Simulation summary

DFT-r2SCAN run on amorphous InGaZnO4, O atom (bonded to 1 In, 1 Ga and 2 Zn; 3.42 Å from the defect) at an O vacancy (charge 0; the missing O was bonded to 1 Ga and 2 Zn; nearest metals Zn at 1.6 Å, Ga at 1.7 Å, Zn at 1.8 Å, Zn at 2.7 Å and Zn at 3.3 Å) (remark: such values missed their lab check; a learned potential made the glass) finished: quadrupole coupling C_Q of ¹⁷O = 2.85 MHz, field-gradient asymmetry η = 0.29